Crystal  Case  Method  Remark  Result
indium zinc oxide (amorphous, 2 In per 1 Zn)  In atom (bonded to 5 O; 3.93 Å from the defect) at interstitial H (charge -1; as a hydroxyl; nearest metals In at 2.4 Å, In at 2.6 Å, Zn at 2.7 Å, Zn at 2.7 Å and In at 2.8 Å)  LAK on r2SCAN geometries  such values missed their lab check, which had only other elements; a learned potential made the glass; it may ionize in a larger cell; metals trap two of the electrons, and in HSE06 such forms are almost never as stable as charge +1  ¹¹⁵In NQCC (C_Q) 185 MHz
amorphous In-Ga oxide (In:Ga = 2:1)  In atom (bonded to 6 O; 3.87 Å from the defect) at an O vacancy (charge +2; the missing O was bonded to 2 In and 1 Ga; nearest metals Ga at 2.0 Å, In at 2.3 Å, In at 2.6 Å, Ga at 2.9 Å and Ga at 3.7 Å)  DFT-r2SCAN  such values missed their lab check, which had only other elements; a learned potential made the glass  ¹¹⁵In NQCC (C_Q) -222 MHz; η (EFG) 0.56